Calculated properties

[r²SCAN] orthorhombic GeIrO4(1 0 0) slab [Cmmm]: work function φ = 6.11 eV
[r²SCAN] Ta13Fe2 [Pnnm], (001) surface: work function φ = 3.91 eV
[r²SCAN] Tl2Sc6Sb3Te6 [P63/mcm], (0001) surface: work function φ = 3.94 eV
[r²SCAN] La2Pd3Ge5 [Ibam], (101) surface: work function φ = 3.85 eV
[r²SCAN] Sr3NiCu2 [Cmcm], (001) surface, no spin: work function φ = 2.70 eV
[r²SCAN] hexagonal GaZr2(21-30) slab [P63/mmc]: work function φ = 3.77 eV
[r²SCAN+rVV10] orthorhombic Ti3CaSb4(0 0 1) slab [Fmmm]: work function φ = 3.55 eV
[PBEsol] MnP-type NiSi [Pnma], (001) surface, no spin: work function φ = 4.52 eV [experiment: NiSi (Pnma): work function = 4.7 eV]
[r²SCAN] YPdIn2 [Cmcm], (010) surface, another cut: work function φ = 4.30 eV
[r²SCAN] L10 CoNi [P4/mmm], (100) surface: work function φ = 4.52 eV
[r²SCAN+rVV10] ScRu2Sb [Fm-3m], (111) surface: work function φ = 3.10 eV
[r²SCAN] hexagonal Ga3Lu(20-21) slab [P63/mmc]: work function φ = 4.12 eV
[r²SCAN] SrAu4Zn2 [I4/mmm], (211) surface: work function φ = 3.76 eV
[r²SCAN] tetragonal SnMgBa(0 0 1) slab [P4/nmm]: work function φ = 1.74 eV
[r²SCAN] ZrS [C2/m], (001) surface: work function φ = 4.54 eV
[r²SCAN] tetragonal Ti3Ge(1 1 2) slab [I4/mmm]: work function φ = 4.13 eV
[r²SCAN] orthorhombic CeLaN3(0 1 0) slab [Cmcm]: work function φ = 3.02 eV
[r²SCAN+rVV10] rhombohedral Ag2Te2Se(1 0 1) slab [R-3m]: work function φ = 4.84 eV
[r²SCAN] orthorhombic RuSc3C4(1 0 0) slab [Immm]: work function φ = 3.55 eV
[r²SCAN] L12 AgCu3(1 1 0) slab [Pm-3m]: work function φ = 4.45 eV
[r²SCAN+rVV10] rhombohedral La3KTe4(01-18) slab [R-3m]: work function φ = 2.94 eV
[r²SCAN] orthorhombic Ru2Si(2 1 0) slab [Pnma]: work function φ = 4.87 eV
[r²SCAN] rhombohedral Zr5Y2N8(0001) slab [R-3m]: work function φ = 6.14 eV
[r²SCAN] monoclinic FeSi (iron monosilicide) [C2/m], (3 1 -2) surface: work function φ = 4.70 eV